reaction Co(iPr-dad)2(g) + SiH4(g) → CoSi(s) + iPr-dad(g) + CH3CH(CH3)NCCHNC(CH3)CH3(g) + 3 H2(g), iPr-dad: 1,4-diisopropyl-1,4-diazabutadiene by RPBE//rev-vdW-DF2 (remark: this method missed its lab check, putting depositions too far uphill) -> ΔE_rxn (electronic) -0.10 eV, Gibbs free energy of reaction at 200 °C and 1 bar partial pressure of each gas -2.60 eV, Gibbs free energy of reaction at 300 °C and 1 bar partial pressure of each gas -3.05 eV, Gibbs free energy of reaction at 400 °C and 1 bar partial pressure of each gas -3.50 eV
orthorhombic (Pca2_1) HfO2(001) ferroelectric capacitor with W(110) electrodes at zero bias, 8 cation planes thick, bcc W strained to fit the film, abrupt single-domain model, polarization counted from cubic fluorite, with 1/2 N added for each outermost cation at its top interface, polarized away from the top interface by TASK on r2SCAN+rVV10 geometries (remark: not checked against measurements) -> Δ(E_CBM − E_F) at the top interface relative to the stoichiometric termination 0.12 eV
CH2C(C)CH* → CH2CC* + CH* on aluminum-terminated D0₂₃-phase ZrAl3(110) by rev-vdW-DF2 (remark: not checked against measurements) -> reaction energy at infinite separation of the adsorbed species 0.53 eV
clean GaP(110) slab, etch step HBr(g) → Br (on 1 Ga) + H (on 1 P) (HBr splitting its H-Br bond, starting over Ga and P), 1.25 nm² supercell by r2SCAN+rVV10 (remark: not checked against measurements) -> E_ads of the reactant prior to reaction (more negative = stronger binding) -0.43 eV, ΔE_rxn (separated reactants → product) -1.55 eV, energy of the lowest-lying product found for the same dissociation relative to the separated reactants (connectivity may differ from that written) -1.74 eV